Calculated properties

- perovskite SrTiO3 with 3 Ba for Sr in 4 formula units, lowest arrangement found, (001) film at -1% biaxial strain, space group Pm: HSE06 on r2SCAN+rVV10 geometries (remark: not checked against measurements; functionals give different space groups; for one orientation of the dopants) computed band gap 3.44 eV
- lone Ca atom on a substrate-free pristine 1T-SnS2 single layer: HSE06+rVV10 on r2SCAN+rVV10 geometries (remark: not checked against measurements; a trap on the path costs more to leave) trans-sheet penetration energy barrier measured from the as-landed position 2.12 eV
- diamond-cubic Ge in Fd-3m, B migration by the interstitial mechanism, path: the lowest for long-range travel, charge +1: PBEsol (remark: a rival form or path lies close; the same calculation in r2SCAN missed its lab check) ΔVm (> 0 if the migration barrier rises under compression) 1.3 Å3, rate of change of the diffusion barrier with equibiaxial tensile strain in the (001) plane -6 meV/%, lowest (signed) strain coefficient of the migration energy among orientations, under uniaxial tension along [110] -24 meV/%, upper limit over orientations of the slope of hopping barrier versus tensile strain, uniaxial loading along [110] 18 meV/%
- amorphous InGaZnO4 quenched at 3 K/ps, O atom (bonded to 1 In, 1 Ga and 1 Zn; 2.69 Å from the defect) at interstitial H (charge -1; as H on metal; nearest metals Ga at 1.6 Å, Zn at 1.8 Å, Zn at 2.5 Å, Ga at 2.6 Å and Zn at 2.7 Å): r²SCAN (remark: not checked against measurements; a learned potential made the glass; usually not the lowest form at this charge; without the cell's charged background, about 0.2 eV higher per unit of positive charge; with the core hole its sign may differ) O 1s BE shift (initial state only) vs. mean O BE of the defect-free film -0.67 eV, initial-state oxygen 1s core-electron binding energy minus that of the same atom without the defect -0.09 eV